DFT results

compound, symmetry, system, method, remark, result, expt.
tetragonal Ba4P2S, "I-42d, No. 122", -, HSE06, -, calculated smallest direct gap 1.91 eV, -
rhombohedral WSeS, "R3m, No. 160", -, r2SCANh, -, V/N 20.2 Å³/atom, -
trigonal U3CS2, "P-3m1, No. 164", -, r²SCAN, -, V/N 19.6 Å³/atom, -
monoclinic intermetallic Eu4PdPt3, "Pm, No. 6", -, r²SCAN, -, highest magnetic moment on any atom 6.73 Bohr magnetons; magnetization 1.66 T; magnitude of the spin polarisation P at the Fermi energy 86 %; E(lowest non-FM order) − E(FM) 14 meV per magnetic atom, -
orthorhombic magnesium technetium oxide Mg2TcO4, "Imm2, No. 44", -, r²SCAN, -, calculated energy gap 1.73 eV, -
tetragonal mercury indium aluminum telluride HgInAlTe4, "I-4, No. 82", -, HSE06+D3, -, formation energy per atom -0.40 eV/atom, -
monoclinic sodium tungsten oxide Na2W2O7, "C2/m, No. 12", -, PBE, -, density ρ 4.66 g/cm^3; formation energy with respect to competing phases 29 meV/atom; cohesive energy per atom 5.87 eV/atom, -
monoclinic potassium cobalt fluoride KCoF4, "C2/c, No. 15", -, r2SCAN+U, -, magnetic moment 0.00 μ_B/atom, -
vacancy-ordered double perovskite PtRb2Cl6, -, -, PBE, -, magnetic moment 0.00 μ_B/atom, -
antifluorite Sr2Si, -, -, HSE06, -, calculated smallest direct gap 0.77 eV, -
hexagonal intermetallic NpRh3Sn2, "P6/mmm, No. 191", -, PBE, -, density ρ 10.87 g/cm^3; formation energy with respect to competing phases 128 meV/atom; cohesive energy per atom 5.07 eV/atom; electronic density of states at the Fermi level N(E_F) 1.08 per eV per atom, -
tetragonal LiCsSiP2, "I-4m2, No. 119", -, r2SCAN+rVV10, -, magnetic moment 0.00 μ_B/atom, -
monoclinic VFeSiO4F, "C2/c, No. 15", -, "the learned potential PET-OMATPES, at its own relaxed structure and not DFT's", -, equilibrium volume predicted by a machine-learned interatomic potential 11.69 Å³/atom; ML-potential energy of formation for structures optimised with the same potential -2.511 eV/atom; ΔE_MLIP vs. competing phases (all phases MLIP-relaxed) 49 meV/atom, -
monoclinic thallium manganese oxide TlMn3O6, "Cm, No. 8", -, r2SCAN+rVV10, -, V/N 14.1 Å³/atom, -
triclinic lithium cobalt manganese oxide LiCo2MnO4, "P-1, No. 2", -, r2SCAN+U, -, V/N 9.3 Å³/atom, -
monoclinic strontium ruthenium oxide SrRu2O6, "C2/m, No. 12", -, r²SCAN, -, formation energy per atom -1.56 eV/atom, -
monoclinic sodium copper nickel fluoride NaCuNiF6, "P21, No. 4", -, r2SCAN+U, -, density ρ 4.09 g/cm^3; electronic density of states at the Fermi level N(E_F) 0.156 per eV per atom, -
monoclinic lithium silver fluoride Li2AgF6, "C2/m, No. 12", -, HSE06, -, V/N 10.9 Å³/atom, -
cubic intermetallic AuSn2, "Pa-3, No. 205", -, r²SCAN, -, calculated energy gap 0.00 eV, "AuSn2 (Pbca): band gap 0 eV (a metal, no gap)"
rhombohedral barium thulium oxide Ba3Tm2O6, "R-3m, No. 166", -, HSE06, 4f levels left out, calculated energy gap 4.06 eV, -
orthorhombic europium silicide Eu2Si, "Pnma, No. 62", -, r²SCAN, -, formation energy per atom -0.53 eV/atom, -
orthorhombic AgAsF7, "Imma, No. 74", -, r²SCAN, -, density ρ 3.81 g/cm^3; formation energy with respect to competing phases -14 meV/atom; cohesive energy per atom 3.29 eV/atom, -
rhombohedral lithium silver tin fluoride LiAgSnF6, "R3, No. 146", -, r²SCAN, -, density ρ 4.73 g/cm^3; formation energy with respect to competing phases 20 meV/atom; cohesive energy per atom 3.95 eV/atom, -
trigonal sodium yttrium magnesium fluoride NaYMgF6, "P3, No. 143", -, HSE06, -, calculated smallest direct gap 9.67 eV, -
monoclinic barium manganese oxide BaMn2O4, "P21/m, No. 11", -, "a learned potential, on a structure that the potential relaxed and DFT didn't", -, "MLIP-relaxed volume (no DFT relaxation) 12.38 Å³/atom; ΔE_f with both energy and relaxation from an ML potential instead of DFT -2.261 eV/atom; MLP-predicted formation energy with respect to competing phases for a structure relaxed by the MLP only, without DFT 156 meV/atom", -
monoclinic manganese hafnium tantalum oxide Mn2Hf3Ta2O13, "Cm, No. 8", -, PBE, -, highest magnetic moment on any atom 4.03 Bohr magnetons; magnetization 0.00 T; E(lowest non-FM order) − E(FM) -29 meV per magnetic atom, -
UPdGa5, P4/mmm, -, r²SCAN, -, density ρ 8.95 g/cm^3; formation energy with respect to competing phases -20 meV/atom; cohesive energy per atom 3.85 eV/atom; electronic density of states at the Fermi level N(E_F) 0.42 per eV per atom, -
orthorhombic mercury zinc fluoride HgZn2F6, "Pmn21, No. 31", -, r²SCAN, -, formation energy per atom -2.22 eV/atom, -
cubic intermetallic TaRe, "Pm-3m, No. 221", no spin, r²SCAN, -, shear modulus G 160 GPa; Young's modulus 407 GPa, -
hexagonal intermetallic GdPtCd, "P-62m, No. 189", -, r²SCAN, -, formation energy per atom -0.92 eV/atom, -
monoclinic actinium tin bromide AcSn2Br7, "P21, No. 4", -, r2SCAN+rVV10, -, density ρ 5.37 g/cm^3; cohesive energy per atom 3.56 eV/atom, -
tetragonal cesium sodium oxide CsNaO, "P4/nmm, No. 129", -, r²SCAN, -, density ρ 4.45 g/cm^3; formation energy with respect to competing phases 12 meV/atom; cohesive energy per atom 2.76 eV/atom, -